Ti (P63/mmc), alternating A- and B-type close-packed steps on the (0001) surface, unreconstructed monatomic steps, vicinal (01-16) surface, terrace width 7.5 Å, averaged over the two alternating steps | LDA on rescaled PBEsol geometries (remark: such dipoles came out smaller than the few measured ones) | step dipole moment per period (positive if it lowers the work function) 0.334 D
SiI adsorbed on the (010) surface of ScSi with mixed Sc/Si termination (lattice parameters c < a < b) | r2SCAN+rVV10//rev-vdW-DF2 (remark: the same calculation in rev-vdW-DF2 missed its lab check; the program warned about an electronic state; some starts fell apart, so it may be short-lived) | formation energy (against SiH4(g), HI(g) and H2(g)) -2.35 eV
gaseous P2, name: diphosphorus | B2GP-PLYP-D3(BJ)//ωB97X-D3(BJ) | vertical ionization energy 10.58 eV
monoclinic HfO2 (P21/c), interstitial Cu, charge +1, atom: Hf with 7 O at 2.09 to 2.22 Å and 1 Cu at 2.67 Å, 2.7 Å from the defect | PBEsol ΔSCF on r2SCAN geometries (remark: such values missed their lab check, which had only other elements; the frozen core may make Hf's shifts 10 to 20% too large) | core-level Hf 4f binding-energy shift (relative to the perfect crystal) 0.22 eV
silicon (space group Fd-3m) substitutionally doped with aluminum to 7.7×10²⁰ atoms/cm³ (1.56 atomic percent), periodically repeated neutral dopants, lattice constants fixed at the undoped r2SCAN values, no SOC | TASK on r2SCAN geometries (remark: not checked against measurements) | Fermi level below the valence band edge 0.272 eV | Fermi level below the conduction band edge 1.223 eV
CH2CHC(a) → CHCHC(a) + H(a) on the Ir(111) facet | rev-vdW-DF2 | C-H distance in the transition state (breaking bond) 1.46 Å | magnitude of the transition state's imaginary frequency (rigid slab) 746 cm-1 | net Bader charge on the adsorbate in the transition state -0.41 e | zero-point correction to the forward barrier -0.14 eV
beta-Si3N4 (P63/m), point defect N_{i}, total magnetic moment 0 μB for q = +1 and 1 μB for q = 0 | r2SCAN meta-GGA | mass-weighted displacement ΔQ between the charge states (+1/0) 1.79 amu^½ Å | largest displacement of an atom between the charge states (+1/0) 0.23 Å
an isolated pair of neutral O and Bi atoms, lowest electronic state found, classical scattering by the repulsive part of the potential, by centre-of-mass energy | scalar-relativistic ωB97M-V (remark: not checked against measurements) | momentum-transfer cross section (at 100 eV) 3.42 Å² | momentum-transfer cross section (at 300 eV) 2.07 Å² | momentum-transfer cross section (at 1000 eV) 1.05 Å² | momentum-transfer cross section (at 3000 eV) 0.503 Å²
gaseous TiHBr3 | PBE0-D3(BJ) | dipole moment 0.32 D | HOMO energy -8.80 eV | theoretical HOMO-LUMO gap 5.40 eV | zero-point energy 24.6 kJ/mol | standard entropy at 298 K 365 J/(mol K) | harmonic wavenumber of the strongest infrared band 518 cm-1
2-butyne adsorbed on bare Cu(111), coverage 1.14 per nm², intact | rev-vdW-DF2 (remark: the same calculation in r2SCAN+rVV10 missed its lab check) | adsorption energy (negative if bound) -1.26 eV
gas-phase reaction Zr(NCO)(NMe2)3 → Zr(NMe2)3 + NCO | ωB97M-V//PBE0-D3(BJ) (remark: not checked against measurements) | bond dissociation enthalpy at 298 K 528.3 kJ/mol | Gibbs energy of reaction at 298 K and 1 bar 479 kJ/mol | Gibbs energy of reaction at 500 K and 1 bar 444 kJ/mol | Gibbs energy of reaction at 700 K and 1 bar 409 kJ/mol
monoclinic (P21/c) ZrO2 with V on 12.5% of the cation sites and compensating vacancies on 3.12% of the cation sites, stress-free, one quasi-random Zr27V4O64 cell | DFT-LDA (remark: not checked against measurements) | theoretical band gap (counting any defect levels) 2.17 eV
TiSi (titanium silicide) (Pnma), randomly distributed Si vacancies, Si-site fraction 12%, overall site fraction 6.2/100 | r2SCAN on PBEsol geometries | density of states at the Fermi level 0.66 states/(eV atom)
InAs (space group F-43m) doped with S to 1.1×10²¹ cm⁻³ (6.25% substitution of As), periodically repeated neutral impurity, at the pure host's r2SCAN+rVV10 lattice constants, SOC not included | r2SCAN meta-GGA (remark: the same calculation in HSE06 missed its lab check) | theoretical change in the band gap on doping (between the host-like band edges) -0.048 eV
(-111) face of β-ZrF4, reaction Zr* + 4 F* + 2 Sn(acac)2(g) → Zr vacancy + ZrF2(acac)2(g) + 2 SnF(acac)(g) at a top Zr atom (originally bonded to 6 F), surface unit cell of 1.80 nm² | r2SCAN+rVV10 (remark: this method missed its lab check on which materials etch) | overall reaction energy per atom removed 1.86 eV
dissociation of SiH3N(C(CH3)(NCH3))(CH3)* into Me-amd* and SiH3* on Ru/Si-terminated RuSi(110) (CsCl structure), Me-amd: N,N'-dimethylacetamidinate | harmonic transition-state theory on rev-vdW-DF2 (remark: this method missed its lab check on barriers; it probably has a faster way to split) | log10 of the forward rate constant in s⁻¹ (200 °C) 5.5 | log10 of the forward rate constant in s⁻¹ (300 °C) 6.7 | log10 of the forward rate constant in s⁻¹ (400 °C) 7.6 | log10 of the backward rate constant in s⁻¹ (300 °C, per site at unit coverages) 4.9 | log10 of the reaction probability per collision from the gas (300 °C) 0.0
α-cristobalite SiO2(101) with 4.9 single silanols per nm², band of the O-H stretch of weakly hydrogen-bonded OH bonded to Si (the higher in wavenumber of 2 such; one mode per cell) at the reacting site after the step Hf-O-H* + ZrCl4 → Hf-O-ZrCl3* + HCl (earlier: HfCl4 binds at O-H and loses Cl as HCl, then H2O replaces the grafted group's Cl with OH, releasing HCl (three times)), 1.6 nm² cell | r2SCAN+rVV10 (remark: the product may have lower forms) | mean length of the stretching bonds 0.968 Å | Cartesian force constant between the bond's two atoms (along the bond) 46.6 eV/Å² | hydrogen-bond length from H to Cl 2.42 Å
the reaction MoH2Cp2* + H* → MoH2(Cp)* + CpH* on Mo(110) precovered with 4.6 H per nm², 1.75 nm² cell | harmonic transition-state theory on RPBE//rev-vdW-DF2 (remark: the barrier may be too low, as DFT didn't follow the whole path; DFT didn't follow the whole path; may be too fast, as any rise to the separated fragments isn't counted) | log10 of the forward rate constant in s⁻¹ (200 °C, per site at unit coverages) 0.3 | log10 of the forward rate constant in s⁻¹ (300 °C, per site at unit coverages) 2.6 | log10 of the forward rate constant in s⁻¹ (400 °C, per site at unit coverages) 4.1
Ti5Si3 (titanium silicide) (P63/mcm), Co impurity, chemical-potential range limited by precipitation of the pure elements or by vacancies forming spontaneously, without other compounds as competing phases | r2SCAN meta-GGA (remark: not checked against measurements) | equilibrium activation energy of diffusion as an interstitial, from its most stable site (Ti-rich) 1.17 eV | equilibrium activation energy of diffusion as an interstitial, from its most stable site (Si-rich) 1.54 eV
SiO2 on (001)-oriented Si0.75Ge0.25 strained to match the silicon lattice, Si dangling bond (backed by three O) (charge 0; spin moment 1 μB; 3.6 Å into the amorphous SiO2 from the interface; nearest its centre are Si at 0.0 Å, O at 1.6 Å and O at 1.6 Å) in a stack | PBEsol on HSE06 geometries (remark: atoms' shifts narrowly missed their lab check; one small model of the interface; the alloy is an ordered stand-in) | initial-state Si 2p binding-energy shift caused by the defect (one atom 0.0 Å from the defect's centre) 0.28 eV | initial-state O 1s binding-energy shift caused by the defect (mean over 2 atoms 1.6 Å from the defect's centre) 0.11 eV | initial-state O 1s binding-energy shift caused by the defect (one atom 1.7 Å from the defect's centre) 0.12 eV | initial-state Si 2p binding-energy shift caused by the defect (one atom 3.0 Å from the defect's centre) 0.02 eV | initial-state Si 2p binding-energy shift caused by the defect (mean over 2 atoms 3.2 Å from the defect's centre) 0.02 eV | initial-state O 1s binding-energy shift caused by the defect (one atom 3.4 Å from the defect's centre) 0.01 eV
a single Ni adatom on Ag(111), unreacted with the surface | RPBE (remark: the same calculation in r2SCAN+rVV10 missed its lab check) | binding energy against the free atom (positive if bound) 2.05 eV
InGaZnO4 (indium gallium zinc oxide) (P2/m), point defect Li_{Zn}, Ga and Zn ordered in rows, charge +1, spin 1, about C1 symmetry, nucleus: Ga with 4 O at 1.84 to 1.87 Å, 2.66 Å from the atom with the most spin | PBEsol on HSE06 geometries | quadrupole coupling eQVzz/h of ⁶⁹Ga 8.28 MHz | net spin on the atom (in its Voronoi cell) -0.002 electrons
silicon (100) surface in the 2×1 reconstruction with one fluorine atom at each end of every dimer, etch step (*Si)2CF2 + HF(g) → (*Si)CHF2 + *SiF (HF breaking the C-Si back bond; once the site has reacted with 1 F2; C in place of the reacting Si atom), 1.18 nm² supercell | rev-vdW-DF2//r2SCAN+rVV10 (remark: r2SCAN+rVV10 missed its lab check on barriers) | activation barrier (from the adsorbed state) 1.96 eV | transition-state energy (relative to the separated reactants) 1.70 eV | reverse barrier 2.72 eV | overall barrier (largest rise from any state to a later one) 1.96 eV
cubic In2O3, Al_{In}-H_{i} associate, charge +1, C1 symmetry, local vibrational mode: the 4th highest of 4, in a phonon gap | r2SCAN meta-GGA (remark: its lab check passed, but had no case like this) | harmonic wavenumber 282 cm-1
bilayer Ga2S3 in the α-In2Se3 structure with oppositely polarized layers (octahedral sides inward, AbBcA BaCcB stacking), stacking listed bottom to top, anions in uppercase | DFT-LDA (remark: not checked against measurements) | interlayer spacing between the facing atomic planes 2.959 Å | electrostatic potential step (vacuum above minus below) 44.9 mV | interlayer shear mode of rigid layers 16.8 cm-1 | interlayer breathing mode of rigid layers 28.3 cm-1 | mean electrostatic potential at the upper layer's atoms minus the lower's 41.6 mV
(100) surface of δ-ZnCl2, reaction Zn* + 2 Cl* + THF(g) → Zn vacancy + ZnCl2(THF)(g) at a top Zn atom (originally bonded to 4 Cl), surface unit cell of 1.82 nm² | rev-vdW-DF2//r2SCAN+rVV10 (remark: not checked against measurements) | overall reaction energy per atom removed 1.53 eV
a-SiC:H with 42 at.% H (modeled as Si40C44H60), reaction Si-Si + H2O → Si-OH + H-Si of one molecule with one Si-Si bond, lowest located in a site search for this bond type | rev-vdW-DF2 on r2SCAN+rVV10 geometries (remark: barely checked against measurements; the glass is a bond-switching model; probably about 0.2 eV too low, to judge by coupled cluster on molecules) | transition-state energy (relative to the free gas and the empty glass) 1.30 eV
gas-phase reaction Hf(MeCp)2(CH3)2 + cyclo[OSiH2OSiH2OSiH2] → Hf(OSiH2OSiH2OSiH2CH3)(MeCp)2(CH3), second reactant: a molecular model of a siloxane ring of three Si; surface modeled: silica | PW6B95-D3(BJ)//ωB97X-D3(BJ) (remark: not checked against measurements) | reaction enthalpy at 298 K -115.7 kJ/mol
MoOI2 adsorbate on Mo5Si3(110), Si-terminated | r2SCAN+rVV10//rev-vdW-DF2 (remark: the same calculation in rev-vdW-DF2 missed its lab check) | adsorption energy (negative if bound) -4.96 eV | formation energy (against Mo(s), HI(g), H2O(g) and H2(g)) -4.16 eV
NH3/a-Al2O3 (7.2 F nm⁻²), associative (non-dissociative) adsorption at 0.90 nm⁻² | rev-vdW-DF2//r2SCAN+rVV10 (remark: not checked against measurements; one small patch, and a learned potential made the glass; the surface is metastable, as it has a lower form; a bond of the surface opens) | adsorption energy (negative if bound) -1.66 eV
PF3 adsorbed on Co/Si-terminated CoSi2(110), 1.21 nm² surface supercell | r2SCAN+rVV10//rev-vdW-DF2 (remark: not checked against measurements) | mean adsorption energy per adsorbate (negative if bound) (0.8 per nm²) -1.79 eV | mean adsorption energy per adsorbate (negative if bound) (1.6 per nm²) -1.82 eV | mean adsorption energy per adsorbate (negative if bound) (2.5 per nm²) -1.83 eV | mean adsorption energy per adsorbate (negative if bound) (3.3 per nm²) -1.85 eV | mean adsorption energy per adsorbate (negative if bound) (4.1 per nm²) -1.81 eV | mean adsorption energy per adsorbate (negative if bound) (4.9 per nm²) -1.79 eV
amorphous Al2O3 on cubic bixbyite In2O3(001), O atom (bonded to 4 In at 2.15 to 2.22 Å; 4.2 Å from the defect's centre; 2.7 Å into the bixbyite In2O3 from the interface) at an O vacancy with added 2 F (charge 0; 0.8 Å into the amorphous Al2O3 from the interface) in a stack | r2SCAN ΔSCF on HSE06 geometries (remark: atoms' shifts narrowly missed their lab check; one small model of the interface; includes a wider rearrangement of the stack) | core-level O 1s binding-energy shift (relative to the mean line inside the bixbyite In2O3 without the defect) 0.27 eV